Calculated properties

Task: estimate the r2SCAN on HSE06 geometries result for the Al_Si-Mg_Si complex in beta-trisilicon tetranitride in P6₃/m, No. 176 (charge 0, spin 1/2, about C1 symmetry, nucleus: Al with 4 N at 1.79 to 1.96 Å, part of the defect, 4.65 Å from the atom with the most spin).
Answer: quadrupole coupling eQVzz/h of ²⁷Al 9.93 MHz and net spin on the atom (in its Voronoi cell) -0.001 electrons

Q: What does HISS give for a near-interface V_N–F defect in the Al₂O₃/Al₀.₂₅Ga₀.₇₅N(0001) stack (4.0 Å deep in Al₀.₂₅Ga₀.₇₅N, interface 1, Ga-face (0001) Al₀.₂₅Ga₀.₇₅N/Al₂O₃) (remark: one site in one model; shallow levels aren't counted)?
A: The stable charge with the Fermi level at the VBM of Al0.25Ga0.75N is 2 e and the stable charge with the Fermi level at the CBM of Al0.25Ga0.75N is 0.00 e.

Q: What does HSE give for N on O's site next to Zr on Si's site in α-quartz SiO2 in P3221 (charge +2, spin 1/2, about C1 symmetry, nucleus: N with 1 O at 1.32 Å, 1 Si at 1.79 Å and 1 Zr at 2.17 Å, part of the defect and with the most spin)?
A: The isotropic ¹⁴N hyperfine coupling a is 29.9 MHz, the axial ¹⁴N hyperfine coupling b (A∥ = a + 2b) is 31.7 MHz, the quadrupole coupling eQVzz/h of ¹⁴N is -5.58 MHz, the field-gradient asymmetry η is 0.69, the net spin on the atom (in its Voronoi cell) is 0.615 electrons and the net s spin on the atom (in its PAW sphere) is 0.018 electrons.

Task: estimate the r²SCAN result for the N_O-V_O complex in corundum (aluminum(III) oxide) (M_tot = 0 μ_B at q = +3, M_tot = 1 μ_B at q = +2, metastable state at q = +2) (remark: it has rearranged away from the named sites).
Answer: mass-weighted displacement ΔQ between the charge states (+3/+2) 6.06 amu^½ Å and largest displacement of an atom between the charge states (+3/+2) 1.32 Å

Q: What does r²SCAN give for a substrate-free layer, 0.59 nm thick, parallel to the (001) plane of tantalum monoarsenide (TaAs) in I4₁md, No. 109 (4 atomic planes, different top and bottom terminations (top: Ta), ordered array of 8.4 N adatoms per nm² on the upper surface, at 300 K, current flow in the poorer-conducting in-plane ⟨100⟩ direction) (remark: not checked against measurements; for the clean film: magnetic here, unlike the bulk, perhaps spuriously)?
A: The ratio to the clean film's ballistic conductance (along the same crystal direction) is 1.00.

Task: estimate the r²SCAN result for an O atom (bonded to 1 In and 2 Ga; 2.64 Å from the defect) at interstitial H (charge -1; as H on metal; nearest metals In at 1.7 Å, Ga at 2.3 Å, Ga at 2.7 Å, Ga at 2.9 Å and Ga at 3.0 Å) in a-InGaO (In:Ga = 1:5) (remark: not checked against measurements; a learned potential made the glass; usually not the lowest form at this charge; includes a lasting rearrangement of the glass; without the cell's charged background, about 0.2 eV higher per unit of positive charge; with the core hole its sign may differ).
Answer: initial-state O 1s binding-energy shift (relative to its element's mean in the defect-free film) -0.02 eV and initial-state O 1s binding-energy shift (relative to the same atom without the defect) 0.02 eV

Task: estimate the r2SCAN+rVV10 result for the etch step (*Si)SiCl3 + Cl(g) → *Si• + SiCl4(g) (Cl• breaking the last Si-Si back bond; once the site has reacted with 2 Cl2) on Si0.5Ge0.5(100)-(2×1), with one Cl on each dimer atom (at a site where one Si atom starts bonded to Cl at 2.05, Cl at 2.06, Cl at 2.06, Si at 2.46 Å, 1.22 nm² cell) (remark: not checked against measurements; includes the strain of a crowded layer; one random arrangement of the alloy).
Answer: desorption energy of the gaseous product 0.32 eV

Q: What does HSE give for Te_O in monoclinic hafnium(IV) oxide (charge -1, spin 1/2, on the O site with 3 Hf at a mean 2.08 Å, about C1 symmetry, nucleus: Hf with 7 O at 2.04 to 2.28 Å, 3.03 Å from the atom with the most spin) (remark: hardly checked against measurements for such a metal; the orbital term is left out, and may be large; the isotropic part lacks core polarization)?
A: The principal ¹⁷⁷Hf hyperfine value (smallest in size) is -9.62 MHz, the principal ¹⁷⁷Hf hyperfine value (middle in size) is -24.2 MHz and the principal ¹⁷⁷Hf hyperfine value (largest in size) is -30.9 MHz.

Task: estimate the r2SCAN+rVV10//rev-vdW-DF2 result for HCOO* → HCO* + O* on Rh(100) (remark: the same calculation in rev-vdW-DF2 missed its lab check).
Answer: activation barrier from the adsorbed reactant 0.90 eV

Task: estimate the HISS result for interstitial hydrogen in amorphous indium silicon zinc oxide (In:Si:Zn = 3:1:2) (realization no. 6 of the 145-atom cell) (remark: a learned potential made the glass; the activation energy is too high, to judge by measurements on In-Ga-Zn oxides).
Answer: long-range migration barrier from the deepest site (charge +1) 1.29 eV

Q: What does LAK on r2SCAN geometries give for an In atom (bonded to 5 O; 3.47 Å from the defect) at an O vacancy (charge 0; the missing O was bonded to 4 In; nearest metals In at 1.7 Å, In at 2.3 Å, In at 2.6 Å, In at 2.7 Å and Ga at 2.9 Å) in amorphous In-Ga oxide (In:Ga = 3:1) (remark: such values missed their lab check, which had only other elements; a learned potential made the glass; it may ionize in a larger cell)?
A: The quadrupole coupling C_Q of ¹¹⁵In is -157 MHz.

Task: estimate the r²SCAN result for an O atom (bonded to 2 In and 2 Ga; to 1 In and 2 Ga without the defect; 3.46 Å from the defect) at interstitial H (charge -1; as a hydroxyl; nearest metals Ga at 2.4 Å, Ga at 2.4 Å, Ga at 2.5 Å, In at 2.6 Å and Ga at 3.1 Å) in a-InGaO (In:Ga = 1:2) (remark: such values missed their lab check; a learned potential made the glass; metals trap two of the electrons, and in HSE06 such forms are almost never as stable as charge +1; includes a lasting rearrangement of the glass).
Answer: quadrupole coupling C_Q of ¹⁷O 3.14 MHz and field-gradient asymmetry η 0.59

Task: estimate the ωB97M-V/SMD//B3LYP-D4 result for aqueous Si-N bond scission in Si(NH₂)F₂-NHSiH₃ (a cluster representing silicon nitride) by H₃PO₄ in the presence of H₃O⁺ (associative route in 1 M pre-associated etchant with 3 extra explicit solvent waters) (remark: this method missed its lab check).
Answer: Gibbs energy of the fourth intermediate relative to the separated reactants (adduct, 25 °C) -74.3 kJ/mol, Gibbs energy of the fifth transition state relative to the separated reactants (Si-N breaks, 25 °C) -21.8 kJ/mol and Gibbs energy of the product complex relative to the separated reactants (25 °C) -87.2 kJ/mol

Task: estimate the r2SCAN+rVV10//rev-vdW-DF2 result for decomposition of adsorbed OC(O)CC(O)O to adsorbed CC(O)O and adsorbed CO₂ on the Pt(111) surface (remark: the same calculation in rev-vdW-DF2 missed its lab check).
Answer: activation barrier from the adsorbed reactant 0.77 eV

Task: estimate the G0W0@ωB97X-D3(BJ)//ωB97X-D3(BJ) result for gaseous guan (name: the neutral radical of the N,N'-diisopropyl-2-dimethylamidoguanidinato ligand) (remark: not checked against measurements).
Answer: binding energy of occupied level 19 (counted from the highest, with levels of like energy grouped) 15.7 eV, binding energy of occupied level 20 (counted from the highest, with levels of like energy grouped) 16.7 eV, binding energy of occupied level 21 (counted from the highest, with levels of like energy grouped) 17.5 eV, binding energy of occupied level 22 (counted from the highest, with levels of like energy grouped) 19.1 eV, binding energy of occupied level 23 (counted from the highest, with levels of like energy grouped) 19.6 eV and binding energy of occupied level 24 (counted from the highest, with levels of like energy grouped) 21.5 eV

Q: What does rev-vdW-DF2 give for Rh(CH₂CHCH₂)(CO)₂(ad) → Rh(CH₂CHCH₂)(CO)(ad) + CO(ad) on RhSi(011) (MnP prototype, axis lengths b < a < c, Si-terminated) with Si precoverage 12.6 nm⁻² (1.58 nm² of surface per periodic cell) (remark: this method missed its lab check on clean surfaces' barriers; the barrier may be too high, as the path starts above the reactants' lowest state; the search may have missed a lower arrangement of the layer; the clean surface's value is doubtful)?
A: The energy of the transition state less that on the clean surface, both relative to the gas is 1.33 eV.

Task: estimate the r²SCAN result for a Zn atom (bonded to 5 O; 3.84 Å from the defect) at an O vacancy holding one H (charge -1; as H on metal; the missing O was bonded to 1 In, 1 Ga and 1 Zn; nearest metals Ga at 1.6 Å, In at 1.9 Å, Zn at 1.9 Å, Ga at 3.2 Å and In at 3.5 Å) in amorphous InGaZnO4 (cooled at 3 K/ps) (remark: not checked against measurements; a learned potential made the glass; metals trap two of the electrons, and in HSE06 such forms are almost never as stable as charge +1; includes a lasting rearrangement of the glass; without the cell's charged background, about 0.2 eV higher per unit of positive charge; with the core hole its sign may differ).
Answer: initial-state Zn 1s binding-energy shift (relative to its element's mean in the defect-free film) 0.13 eV and initial-state Zn 1s binding-energy shift (relative to the same atom without the defect) -0.04 eV

Q: What does PBEsol on HSE06 geometries give for Co on B's site in BN in F-43m (charge +1, spin 1/2, about Cs symmetry, nucleus: N with 4 B at 1.54 to 1.57 Å, 3.96 Å from the atom with the most spin)?
A: The isotropic ¹⁴N hyperfine coupling a is 4.95 MHz, the axial ¹⁴N hyperfine coupling b (A∥ = a + 2b) is 1.23 MHz, the quadrupole coupling eQVzz/h of ¹⁴N is -0.27 MHz and the net spin on the atom (in its Voronoi cell) is 0.019 electrons.

Q: What does HSE give for the As_N-Zn_Ga complex in gallium mononitride (GaN) (charge 0, spin 1/2, about Cs symmetry, nucleus: Ga with 3 N at 1.92 to 1.93 Å and 1 As at 2.29 Å, 2.29 Å from the atom with the most spin)?
A: The quadrupole coupling eQVzz/h of ⁶⁹Ga is 16.2 MHz, the field-gradient asymmetry η is 0.43, the net spin on the atom (in its Voronoi cell) is 0.011 electrons, the net s spin on the atom (in its PAW sphere) is -0.002 electrons and the net d spin on the atom (in its PAW sphere) is 0.005 electrons.

Q: What does r2SCAN+rVV10 give for the ligand transfer F* + TiBr4 → Br* + TiFBr3, which hands Br to a top Zr atom (originally bonded to 6 F) on (100) crystal plane of beta-phase ZrF₄, as a surface (simulation cell with a 1.54 nm² cross-section parallel to the surface) (remark: the saddle may be that of another motion)?
A: The zero-point correction to the activation barrier (from the adsorbed state) is 0.00 eV and the zero-point correction to the transition-state energy (relative to the separated reactants) is 0.03 eV.

Task: estimate the RPBE result for elemental tin (Sn) in I4₁/amd, No. 141 (A5 (β-Sn) structure, shear system (110)[001], other stress components free to relax) (remark: not checked against measurements; so low a stress is rough, and there may be a later peak; in r2SCAN an instability sets in before the peak).
Answer: engineering shear strain at the peak stress 10.5 %

Task: estimate the rev-vdW-DF2//r2SCAN+rVV10 result for the removal of one surface atom as H2O(g) on hydroxylated cubic bixbyite Y₂O₃(111) (initial bridging OH density 3.1 nm⁻²) at an adsorbed HCl coverage of 4.1 nm⁻² (simulation cell with a 1.94 nm² cross-section parallel to the surface) (remark: not checked against measurements; a rebuilt layer, which a real surface needn't reach; an upper bound).
Answer: removal energy (at the easiest site found, with any ligands taken from the surface) 0.59 eV

Task: estimate the LAK on r2SCAN geometries result for an O atom (bonded to 1 In and 3 Zn at 1.86 to 2.09 Å) in a-InZnO (In:Zn = 1:1) (quenched, defect-free, sample ID 6) (remark: such values missed their lab check; a learned potential made the glass).
Answer: quadrupole coupling C_Q of ¹⁷O 1.25 MHz

Task: estimate the HISS result for the Te_Si-Oᵢ complex in elemental silicon (Si) (spin-polarized, total moment 1 μB at charge state +1 and 0 μB at charge state 0) (remark: depends on the cell's size; such values missed their lab check).
Answer: vertical emission energy if radiative (electron capture at charge +1) 0.08 eV, vertical photoionization energy (electron release from charge 0) 0.10 eV, vertical emission energy if radiative (hole capture at charge 0) 1.32 eV and vertical photoionization energy (hole release from charge +1) 1.34 eV